First-principles data

formula  symmetry  case  theory  remark  result  experimental value
Ta<sub>2</sub>O<sub>5</sub> (ditantalum pentoxide)  Cmmm, #65  (010) surface plane, 13.0-Å-thick slab  LDA  -  electron affinity 5.1 eV  Ta2O5 (phase not stated): electron affinity = 3.3 eV
ZrTiCS  R3m, #160  (11-20) surface plane, 8.4-Å-thick slab  GGA-PBE  -  density of states within about 0.2 eV of the Fermi level 0.536 states/eV per atom  -
CaBi<sub>2</sub>O<sub>6</sub>  Pmn2<sub>1</sub>, #31  -  r²SCAN  -  formation energy -1.4 eV per atom  -
Li<sub>2</sub>Se (dilithium selenide)  Immm, #71  neutral Cu interstitial, +0.5% biaxial (110) strain, 24-atom supercell, Li-rich conditions  LDA  doubtful: it includes the strain energy of another functional's geometry  formation energy 2.4 eV  -